DFT results

crystal & symmetry & theory & estimated energy of Ce³⁺'s 5d-4f emission [eV] \\
\hline
Sr$_4$LiB$_3$N$_6$ & Im$\bar{3}$m & an estimate of Ce³⁺'s light (r2SCAN+U ΔSCF and a learned potential's force constants, scaled to measurement) & 2.40 \\